Calculations on the wet chemical oxidation of the Si-Ge bond in SiGe (cluster model SiH(GeH3)(OH)-GeH3) by ClO⁻ in water (3 further explicit waters, etchant at 1 mol/L, one-step oxidation) with PBE0-D3(BJ)/SMD//B3LYP-D4 (remark: this method missed its lab check; only the oxidant's O transfer was searched, and its Cl transfer may be much faster; ωB97M-V's barriers for Ge and SiGe are far above those from measured etch rates) yield a ΔG‡ at 25 °C (maximum rise in G from the reactants or any prior minimum) of 45.3 kJ/mol and a log₁₀(k_TST/s⁻¹) per bond (25 °C, [etchant] = 1 M) of 4.9.

Calculations on the cleavage of the Si–Ge bond by aqueous OH⁻ in the Si(GeH3)(OH)2-GeH3 cluster model of SiGe (2 further explicit waters, etchant at 1 mol/L, associative path) with ωB97M-V/C-PCM//B3LYP-D4 (remark: this method missed its lab check; ωB97M-V's barriers for Ge and SiGe are far above those from measured etch rates) yield a ΔG‡ at 25 °C (maximum rise in G from the reactants or any prior minimum) of 50.2 kJ/mol and a log₁₀(k_TST/s⁻¹) per bond (25 °C, [etchant] = 1 M) of 4.0.

Calculations on the aqueous cleavage of the Si-O bond of SiF3-OSiH3 (a cluster model of SiO2) by HF2⁻ (1 further explicit water, etchant at 1 mol/L, associative path) with LC-ωPBE-D3(BJ)/SMD//B3LYP-D4 (remark: this method missed its lab check; with so few waters the barrier may be far off) yield a ΔG‡ at 25 °C (maximum rise in G from the reactants or any prior minimum) of 32.3 kJ/mol and a log₁₀(k_TST/s⁻¹) per bond (25 °C, [etchant] = 1 M) of 7.1.

Calculations on the aqueous cleavage of the Si-O bond of SiF3-OAl(OH)3⁻ (a cluster model of a silicate of Al) by F⁻ (3 further explicit waters, etchant at 1 mol/L, associative path) with LC-ωPBE-D3(BJ)/SMD//B3LYP-D4 (remark: this method missed its lab check; continuum solvation is poor at so high a charge; the metal has fewer neighbors than in many solids, so may react far more easily than its film; the metal may hold too few waters; forms with a further bridge, which can be much lower, were left out) yield a ΔG‡ at 25 °C (maximum rise in G from the reactants or any prior minimum) of 49.7 kJ/mol and a log₁₀(k_TST/s⁻¹) per bond (25 °C, [etchant] = 1 M) of 4.1.

With LC-ωPBE-D3(BJ)/SMD//B3LYP-D4, we obtain for the cleavage of the Si–N bond by aqueous HF2⁻ in the SiF3-N(CH3)SiH3 cluster model of SiCN (3 further explicit waters, etchant at 1 mol/L, an alternative to the lowest path found, associative path) (remark: this method missed its lab check; ωB97M-V's Si-N barriers are far below those from measured etch rates) a ΔG‡ at 25 °C (maximum rise in G from the reactants or any prior minimum) of 45.5 kJ/mol.

With PBE0-D3(BJ)/SMD//B3LYP-D4, we obtain for Si-N bond breaking by H2O in the water-solvated Si(OH)3-N(CH3)SiH3 cluster model of SiCN (3 further explicit waters, in pure water, associative path) (remark: this method missed its lab check; ωB97M-V's Si-N barriers are far below those from measured etch rates) a ΔG‡ at 25 °C (maximum rise in G from the reactants or any prior minimum) of 79.4 kJ/mol and a log10(k_Eyring/s⁻¹) per bond at 25 °C in pure water of -1.1.

Calculations on the aqueous cleavage of the Si-Si bond of Si(SiH3)F2-SiH3 (a cluster model of silicon) by HF2⁻ (1 further explicit water, etchant at 1 mol/L, an alternative to the lowest path found, associative path) with ωB97M-V/SMD//B3LYP-D4 (remark: this method missed its lab check; rough, as a constrained structure stands in for a saddle; with so few waters the barrier may be far off) yield a ΔG‡ at 25 °C (maximum rise in G from the reactants or any prior minimum) of 61.5 kJ/mol.

With r2SCAN-D4/SMD//B3LYP-D4, we obtain for the aqueous cleavage of the Sn-O bond of Sn(OH)3-OSn(OH)3 (a cluster model of SnO2) by NH2OH (by its O) (3 further explicit waters, etchant at 1 mol/L, a path on which the metal first binds the new group) (remark: this method missed its lab check; the metal has fewer neighbors than in many solids, so may react far more easily than its film; the metal may hold too few waters; ωB97M-V's barriers on metals are below measured ones; forms with a further bridge, which can be much lower, were left out) a ΔG‡ at 25 °C (maximum rise in G from the reactants or any prior minimum) of 40.3 kJ/mol and a log₁₀(k_TST/s⁻¹) per bond (25 °C, [etchant] = 1 M) of 5.7.

With ωB97M-V/C-PCM//B3LYP-D4, we obtain for the aqueous cleavage of the Ta-O bond of TaO(OH)2-OTaO(OH)2 (a cluster model of Ta2O5) by water (no further explicit waters, etchant at 1 mol/L, hydrolysis) (remark: this method missed its lab check; the metal has fewer neighbors than in many solids, so may react far more easily than its film; the metal may hold too few waters; ωB97M-V's barriers on metals are below measured ones; forms with a further bridge, which can be much lower, were left out) a ΔG‡ at 25 °C (maximum rise in G from the reactants or any prior minimum) of 54.8 kJ/mol and a log10(k_Eyring/s⁻¹) per bond at 25 °C in pure water of 3.2.

Calculations on the SiH(OH)2-GeH3 + HF2⁻ + NH4⁺ reaction (aqueous, Si-Ge cleavage, SiGe cluster model) (3 further explicit waters, etchant at 1 mol/L, its parts already together, associative path) with LC-ωPBE-D3(BJ)/SMD//B3LYP-D4 (remark: this method missed its lab check; ωB97M-V's barriers for Ge and SiGe are far above those from measured etch rates) yield a ΔG‡ at 25 °C (maximum rise in G from the reactants or any prior minimum) of 67.1 kJ/mol and a log10(k_Eyring/s⁻¹) per bond at 25 °C with 1 mol/L pre-associated etchant of 1.0.

Calculations on the aqueous cleavage of the Ga-O bond of [Ga(OH)3-OSi(OH)3]⁻ (a cluster model of a silicate of Ga) by HF with H3O⁺ (3 further explicit waters, etchant at 1 mol/L, its parts already together, a path on which the metal first binds the new group) with LC-ωPBE-D3(BJ)/SMD//B3LYP-D4 (remark: this method missed its lab check; the metal has fewer neighbors than in many solids, so may react far more easily than its film; the metal may hold too few waters; ωB97M-V's barriers on metals are below measured ones; forms with a further bridge, which can be much lower, were left out) yield a ΔG‡ at 25 °C (maximum rise in G from the reactants or any prior minimum) of 26.5 kJ/mol and a log10(k_Eyring/s⁻¹) per bond at 25 °C with 1 mol/L pre-associated etchant of 8.2.

With r2SCAN-D4/SMD//B3LYP-D4, we obtain for the aqueous cleavage of the Hf-O bond of Hf(OH)3-OAl(OH)2(H2O) (a cluster model of doped or mixed HfO2) by water (3 further explicit waters, in pure water, hydrolysis) (remark: this method missed its lab check; the metal has fewer neighbors than in many solids, so may react far more easily than its film; the metal may hold too few waters; ωB97M-V's barriers on metals are below measured ones; forms with a further bridge, which can be much lower, were left out) a ΔG‡ at 25 °C (maximum rise in G from the reactants or any prior minimum) of 50.5 kJ/mol and a log10(k_Eyring/s⁻¹) per bond at 25 °C in pure water of 4.0.